Simulation summary

crystal; space group; case; method; remark; result; experiment
CdZn2O3; Imm2; -; HSE06@PBE; -; theoretical bandgap 1.66 eV; -
CoNi3Si8; C2/m; under +2.4% shear between [010] and [100]; PBE; -; "N(E) within ~0.4 eV of EF 0.218 states/eV per atom; energy relative to the unstrained structure 1.194 meV atom⁻¹; shear stress τ 1.175 GPa"; -
WMoS2Se2; P3m1; +0.75% biaxial strain in the (0001) plane; optB86b-vdW; doubtful: it includes the strain energy of another functional's geometry; energy relative to the unstrained structure -1.511 meV atom⁻¹; -
rock-salt HfN; Fm-3m; -; PBE; -; B0 272 GPa; bulk modulus = 306 GPa (rock salt, from single-crystal elastic constants)
GaAlO3; Pm-3m; -; PBEsol; -; average volume per atom 9.6 Å3/atom; -
NbW2Mo3S6Se6; P-62m; uniaxial [0001] strain of +3%; GFN1-xTB (tight binding); -; average volume per atom 18.5 Å3/atom; -
LiBeAs; P63/mmc; -; PBE; -; CBM effective mass 0.26 mₑ; -
galena (lead sulfide); Fm-3m; -; PBEsol; -; theoretical lowest direct band-gap energy E_dir 0.385 eV; smallest direct gap = 0.41 eV (rocksalt, 300 K)
Sn5MgO6; P4mm; -; HSE06@PBE; -; theoretical bandgap 0.92 eV; -
Na2H6SeSO10; P1; -; PBEsol; -; ΔEf -1.29 eV per atom; -
Ta2NbVO10; Pm; -; LDA; -; CBM effective mass 0.61 mₑ; -
layered lithium niobite; -; (0001) biaxial strain, ε = -0.5%; PBE; -; out-of-plane strain normal to (0001) 0.157 %; -
LiBiSeTe; Pmn21; uniaxial [001] strain of +1%; PBEsol; -; average volume per atom 27.0 Å3/atom; -
zinc-blende ZnO; -; -; PBEsol+D3; -; B0 145 GPa; ZnO (P63mc): bulk modulus = 141.4 GPa
Mg3Cd2O5; Immm; -; r2SCAN; doubtful: it includes the strain energy of another functional's geometry; ΔEf -2.21 eV per atom; -
TaWCo6; P-6m2; -; r2SCAN; -; theoretical bandgap 0.00 eV; -